First-principles data

Ta3VCu2 (Amm2, #38) / r2SCAN meta-GGA / average bond length from Ta to its 14 closest atoms 2.917 angstrom
Ta3NbW5 (Imm2, #44) / r2SCAN meta-GGA / average bond length from Ta to its 14 closest atoms 2.988 angstrom